Simulation summary

formula; system; method; Ge–N interatomic distance [Å]; Ge–O interatomic distance [Å]; ∠N–Ge–O [°]
gaseous Ge(hmds)(OH)⁻; doublet, anion of: (bis(trimethylsilyl)amido)(hydroxo)germanium; ωB97X-D3(BJ); 2.031; 1.880; 93